According to PBE, Cu2FeNPd in P4/mmm (remark: doubtful: the cell and its end members may not have kept one structure) has a ΔE_mix vs. Pm-3m Cu3PdN and Pm-3m Fe3PdN of 25.93 meV per atom.